rhombohedral Mg₅Hg₂S₄Se₃ (space group R3m) by r2SCAN → hole eff. mass (directional harmonic avg.) 0.350 m_e
trigonal InLaGeN₂O₂ (space group P3m1) by PBEsol → hole eff. mass (directional harmonic avg.) 1.424 m_e
monoclinic SnTi₂Ca₂O₈ (space group C2/m) by PBEsol → hole eff. mass (directional harmonic avg.) 2.433 m_e, G_VRH 43.32 GPa, Hill-averaged Young's modulus 116.9 GPa, νH 0.349, polycrystalline longitudinal elastic wave velocity vl 6.646 km/s
tetragonal CS₂ (space group P4₂/mnm) by mBJ (remark: doubtful) → hole eff. mass (directional harmonic avg.) 1.425 m_e
C6H4Br2S (space group P21/c), at 1 GPa by rVV10 → hole eff. mass (directional harmonic avg.) 2.150 m_e
C8H21NO4Te (space group P-1) by r2SCAN+D3(BJ) (remark: doubtful) → hole eff. mass (directional harmonic avg.) 3.710 m_e
C7H6N2 (space group P21) by GLLB-SC (remark: doubtful) → hole eff. mass (directional harmonic avg.) 8.509 m_e
Na2PtS2 (space group Immm), +1.6% uniaxial strain along [010], other dimensions held by PBEsol → hole eff. mass (directional harmonic avg.) 1.105 m_e, energy difference ΔE with respect to the unstrained lattice 0.988 meV per atom, applied uniaxial stress (σ > 0 for tension) 1.215 GPa
monoclinic GeSi₁₃ (space group Cm), under 1 GPa pressure by PBEsol → hole eff. mass (directional harmonic avg.) 0.212 m_e
monoclinic Sb₂Te₃ (space group P2₁/m) by r2SCAN+D4 → hole eff. mass (directional harmonic avg.) 0.446 m_e, median energy of optical transitions 1.628 eV; vs experiment: Sb2Te3 (R-3m): hole mass = 0.34 m_e (lower valence band, pocket principal axis m2)
rhombohedral ZrIn₂Cl₆ (space group R3̄), lattice fixed to that of In₂ZrBr₆ by LDA → hole eff. mass (directional harmonic avg.) 1.028 m_e
trigonal V₂Li₂Se₃S (space group P3m1) by LDA → hole eff. mass (directional harmonic avg.) 1.228 m_e
Li2CuCl3 (space group I4/mmm) by r2SCAN → hole eff. mass (directional harmonic avg.) 0.941 m_e
orthorhombic PbSnLi₈O₈ (space group Amm2) by rMGGAC → hole eff. mass (directional harmonic avg.) 1.688 m_e
rhombohedral Lu₈O₈H₇F (space group R3m), under 20 GPa pressure by r2SCAN → hole eff. mass (directional harmonic avg.) 1.290 m_e
monoclinic AlSbSe (space group P2₁/m) by rev-vdW-DF2 → hole eff. mass (directional harmonic avg.) 0.711 m_e